- Ba6GaN5 [P63/mcm]: PBEsol+D3 (remark: doubtful: the gap is so narrow that the bands may be inverted) direction-averaged hole mass mh (harmonic mean) 0.784 mₑ